Simulation summary

* Na₂Ca₃Si₃O₁₀ (C2/c), at 600 K: r²SCAN upper cut-off frequency enclosing 50% of the integrated spectral thermal conductivity κ(ω) 68 1/cm, upper cut-off frequency enclosing 90% of the integrated spectral thermal conductivity κ(ω) 224 1/cm
* CsCl-type RhIn (Pm-3m), at 600 K: r²SCAN upper cut-off frequency enclosing 50% of the integrated spectral thermal conductivity κ(ω) 95 1/cm, upper cut-off frequency enclosing 90% of the integrated spectral thermal conductivity κ(ω) 155 1/cm
* BiGa₂Al(BO₃)₄ (C2), at 600 K: r²SCAN upper cut-off frequency enclosing 50% of the integrated spectral thermal conductivity κ(ω) 79 1/cm, upper cut-off frequency enclosing 90% of the integrated spectral thermal conductivity κ(ω) 261 1/cm
* Ca₂Ag₃TaO₆ (C2/m), at 600 K: r²SCAN upper cut-off frequency enclosing 50% of the integrated spectral thermal conductivity κ(ω) 61 1/cm, upper cut-off frequency enclosing 90% of the integrated spectral thermal conductivity κ(ω) 218 1/cm